When Sb₂P₅O₁₆ in Pc, No. 7 is calculated with r2SCAN, the energy of formation is -2.03 eV per atom.